Simulation summary

We ran RPBE + harmonic transition-state theory on rescaled r2SCAN geometries and vibrations on F_i migration in TaN (#187) (in the fastest direction, along [001], under 1 bar each of HF and H2, as if the solution stayed dilute and no compound formed) (remark: not checked against measurements; a lower path may have been missed) and found that its log10 of the permeability in atoms/(m s) (100 °C) is -84.4, its log10 of the permeability in atoms/(m s) (400 °C) is -39.0 and its log10 of the permeability in atoms/(m s) (800 °C) is -17.9.
When P_i migration in Mo (#229) (under 1 bar of P2, as if the solution stayed dilute and no compound formed) is calculated with r2SCAN + harmonic transition-state theory (remark: not checked against measurements; the barrier differs much at the rougher settings that chose the path), the log10 of the permeability in atoms/(m s) (100 °C) is -27.8, the log10 of the permeability in atoms/(m s) (400 °C) is -7.9 and the log10 of the permeability in atoms/(m s) (800 °C) is 1.4.
When H_i migration in Ni3Si (#221) (no tunneling, under 1 bar of H2, as if the solution stayed dilute and no compound formed) is calculated with r2SCAN+rVV10 + harmonic transition-state theory on rescaled r2SCAN geometries and vibrations (remark: not checked against measurements), the log10 of the permeability in atoms/(m s) (400 °C) is 10.4 and the log10 of the permeability in atoms/(m s) (800 °C) is 13.9.
We ran r2SCAN + harmonic transition-state theory on F migration by the interstitial mechanism in PtAl2 (Fm-3m) (under 1 bar each of HF and H2, as if the solution stayed dilute and no compound formed) (remark: not checked against measurements; a lower, broken-up form of the interstitial isn't counted; one hop wasn't confirmed by a DFT saddle, so a barrier may be higher; in at least one functional the barrier is too small to resolve) and found that its log10 of the permeability in atoms/(m s) (100 °C) is 1.0, its log10 of the permeability in atoms/(m s) (400 °C) is 8.5 and its log10 of the permeability in atoms/(m s) (800 °C) is 12.1.
We ran RPBE + harmonic transition-state theory on rescaled r2SCAN geometries and vibrations on O_i migration in Rh (#225) (under 1 bar each of H2O and H2, as if the solution stayed dilute and no compound formed) (remark: the same calculation in r2SCAN missed its lab check on diffusivities) and found that its log10 of the permeability in atoms/(m s) (100 °C) is -46.9, its log10 of the permeability in atoms/(m s) (400 °C) is -16.9 and its log10 of the permeability in atoms/(m s) (800 °C) is -2.8.
We ran r2SCAN+rVV10 + harmonic transition-state theory on rescaled r2SCAN geometries and vibrations on C migration by the interstitial mechanism in TiAl (P4/mmm) (in the fastest direction, within the (001) plane, under 1 bar each of CH4 and H2, as if the solution stayed dilute and no compound formed) (remark: not checked against measurements; run without spin, though r2SCAN would give the crystal moments; reaching this path from the most stable site may cost more; beyond the dilute limit, so only a formal value) and found that its log10 of the permeability in atoms/(m s) (100 °C) is -7.4, its log10 of the permeability in atoms/(m s) (400 °C) is 8.2 and its log10 of the permeability in atoms/(m s) (800 °C) is 15.9.
We ran RPBE + harmonic transition-state theory on rescaled r2SCAN geometries and vibrations on H_i migration in Pd2Si (#189) (no tunneling, in the fastest direction, within the (001) plane, under 1 bar of H2, as if the solution stayed dilute and no compound formed) (remark: not checked against measurements) and found that its log10 of the permeability in atoms/(m s) (100 °C) is 6.2, its log10 of the permeability in atoms/(m s) (400 °C) is 11.9 and its log10 of the permeability in atoms/(m s) (800 °C) is 14.6.
When P_i migration in NiAl (#221) (under 1 bar each of PH3 and H2, as if the solution stayed dilute and no compound formed) is calculated with RPBE + harmonic transition-state theory on rescaled r2SCAN geometries and vibrations (remark: not checked against measurements), the log10 of the permeability in atoms/(m s) (100 °C) is -30.8, the log10 of the permeability in atoms/(m s) (400 °C) is -6.7 and the log10 of the permeability in atoms/(m s) (800 °C) is 4.5.
When C migration by the interstitial mechanism in Cu (Fm-3m) (under 1 bar each of CH4 and H2, as if the solution stayed dilute and no compound formed) is calculated with r2SCAN + harmonic transition-state theory (remark: this method missed its lab check on diffusivities), the log10 of the permeability in atoms/(m s) (100 °C) is -34.9, the log10 of the permeability in atoms/(m s) (400 °C) is -6.6 and the log10 of the permeability in atoms/(m s) (800 °C) is 6.7.
When B_i migration in CoAl (#221) (under 1 bar each of B2H6 and H2, as if the solution stayed dilute and no compound formed) is calculated with RPBE + harmonic transition-state theory on rescaled r2SCAN geometries and vibrations (remark: not checked against measurements; run without spin, though r2SCAN would give the crystal moments), the log10 of the permeability in atoms/(m s) (100 °C) is -20.8, the log10 of the permeability in atoms/(m s) (400 °C) is 0.8 and the log10 of the permeability in atoms/(m s) (800 °C) is 10.9.
We ran r2SCAN + harmonic transition-state theory on Cl_i migration in CuAl2 (#140) (in the fastest direction, along [001], under 1 bar each of HCl and H2, as if the solution stayed dilute and no compound formed) (remark: not checked against measurements) and found that its log10 of the permeability in atoms/(m s) (100 °C) is -27.8, its log10 of the permeability in atoms/(m s) (400 °C) is -7.7 and its log10 of the permeability in atoms/(m s) (800 °C) is 1.7.
When F_i migration in TiSi2 (#70) (with a the shortest axis and c the longest, in the fastest direction, along [100], under 1 bar each of HF and H2, as if the solution stayed dilute and no compound formed) is calculated with r2SCAN + harmonic transition-state theory (remark: not checked against measurements), the log10 of the permeability in atoms/(m s) (100 °C) is -22.0, the log10 of the permeability in atoms/(m s) (400 °C) is -4.4 and the log10 of the permeability in atoms/(m s) (800 °C) is 3.9.
When O_i migration in Ni2Si (#62) (in the fastest direction, along [010], under 1 bar each of H2O and H2, as if the solution stayed dilute and no compound formed) is calculated with RPBE + harmonic transition-state theory on rescaled r2SCAN geometries and vibrations (remark: not checked against measurements), the log10 of the permeability in atoms/(m s) (100 °C) is -26.7, the log10 of the permeability in atoms/(m s) (400 °C) is -5.9 and the log10 of the permeability in atoms/(m s) (800 °C) is 3.9.
We ran r2SCAN+rVV10 + harmonic transition-state theory on rescaled r2SCAN geometries and vibrations on F_i migration in ZrN (#225) (under 1 bar each of HF and H2, as if the solution stayed dilute and no compound formed) (remark: not checked against measurements) and found that its log10 of the permeability in atoms/(m s) (100 °C) is -40.6, its log10 of the permeability in atoms/(m s) (400 °C) is -14.7 and its log10 of the permeability in atoms/(m s) (800 °C) is -2.6.
We ran r2SCAN + harmonic transition-state theory on F_i migration in Ir (#225) (under 1 bar each of HF and H2, as if the solution stayed dilute and no compound formed) (remark: not checked against measurements) and found that its log10 of the permeability in atoms/(m s) (100 °C) is -95.6, its log10 of the permeability in atoms/(m s) (400 °C) is -44.9 and its log10 of the permeability in atoms/(m s) (800 °C) is -21.4.
When O_i migration in Ti5Si3 (#193) (in the fastest direction, along [001], under 1 bar of O2, as if the solution stayed dilute and no compound formed) is calculated with PBEsol + harmonic transition-state theory on rescaled r2SCAN geometries and vibrations (remark: not checked against measurements; beyond the dilute limit, so only a formal value), the log10 of the permeability in atoms/(m s) (100 °C) is 58.6, the log10 of the permeability in atoms/(m s) (400 °C) is 40.0 and the log10 of the permeability in atoms/(m s) (800 °C) is 31.5.